Calculations on monoclinic CsRb2NbSe3Te (No. 8) ([010] axis strained uniaxially by +3%) with r2SCAN (remark: without LO-TO splitting) yield a highest Γ-point phonon frequency of 318 1/cm.